DFT results

We ran rVV10 on trigonal ordered Ga<sub>0.5</sub>Al<sub>0.5</sub>Se<sub>0.875</sub>S<sub>0.125</sub> (space group P3m1) and found that its wavenumber of the lowest-lying optical phonon at the Brillouin zone centre (negative if imaginary) is 13.17 cm^-1. We ran PET-OMat-S (machine-learned potential) on Pb3Hg2S4Te (space group Imm2) and found that its wavenumber of the lowest-lying optical phonon at the Brillouin zone centre (negative if imaginary) is -26.42 cm^-1. When ZnMnF6 (space group P312) is calculated with MACE-MPA-0 (machine-learned potential), the wavenumber of the lowest-lying optical phonon at the Brillouin zone centre (negative if imaginary) is 123.1 cm^-1. When tetragonal In<sub>3</sub>Ti<sub>2</sub> (space group P4/m) is calculated with MACE-MPA-0 (machine-learned potential), the wavenumber of the lowest-lying optical phonon at the Brillouin zone centre (negative if imaginary) is 85.74 cm^-1. When C5H6O2 (space group P21/c) (at 1.5 GPa) is calculated with PET-OMAD-S+D3(BJ) (machine-learned potential), the wavenumber of the lowest-lying optical phonon at the Brillouin zone centre (negative if imaginary) is 49.51 cm^-1. We ran PET-OMat-S (machine-learned potential) on trigonal MgPb<sub>3</sub>Se<sub>6</sub>Sn<sub>2</sub> (space group P3m1) and found that its wavenumber of the lowest-lying optical phonon at the Brillouin zone centre (negative if imaginary) is 26.67 cm^-1. We ran SevenNet-l3i5 (machine-learned potential) on tetragonal Ca<sub>2</sub>Ir<sub>4</sub>LiSi<sub>3</sub> (space group P-4m2) and found that its wavenumber of the lowest-lying optical phonon at the Brillouin zone centre (negative if imaginary) is 57.35 cm^-1. We ran MACE-MPA-0 (machine-learned potential) on tetragonal ferric antimonate (FeSbO<sub>4</sub>) (space group I4<sub>1</sub>md) and found that its wavenumber of the lowest-lying optical phonon at the Brillouin zone centre (negative if imaginary) is 116.6 cm^-1. When hcp indium metal (space group P6<sub>3</sub>/mmc) is calculated with DFT-PBEsol, the wavenumber of the lowest-lying optical phonon at the Brillouin zone centre (negative if imaginary) is 40.23 cm^-1. When tetragonal Ag<sub>3</sub>MnZn<sub>4</sub> (space group P4/mmm) is calculated with MACE-MPA-0 (machine-learned potential), the wavenumber of the lowest-lying optical phonon at the Brillouin zone centre (negative if imaginary) is 48.26 cm^-1. We ran DFT-r2SCAN on In3P2As (space group I-4m2) and found that its wavenumber of the lowest-lying optical phonon at the Brillouin zone centre (negative if imaginary) is 57.42 cm^-1. When rhombohedral SnU (space group R-3m) (uniaxial strain ε = +2.4% along [0001]) is calculated with MACE-MPA-0 (machine-learned potential), the wavenumber of the lowest-lying optical phonon at the Brillouin zone centre (negative if imaginary) is 69.06 cm^-1.